Simulation summary

Compound	Space group	Theory	Density [g/cm³]	Energy above competing phases [meV/atom]	Cohesive energy [eV/atom]	States at Fermi level [per eV per atom]
PdGeTe$_4$	No. 10	r²SCAN+rVV10	7.47	23	3.26	0.42